{"compound": "the reaction CH3N* → CH2N* + H* on Ru(0001)", "method": "r2SCAN+rVV10//rev-vdW-DF2", "remark": "the same calculation in rev-vdW-DF2 missed its lab check", "activation barrier relative to the adsorbed reactant [eV]": 0.64}
{"compound": "reaction Mo((CH3)3CN)2(C2H4)Cl* → Mo((CH3)3CN)2Cl* + C2H4* on Mo(110)", "method": "r2SCAN+rVV10//rev-vdW-DF2", "remark": "the same calculation in rev-vdW-DF2 missed its lab check", "activation barrier relative to the adsorbed reactant [eV]": 0.23}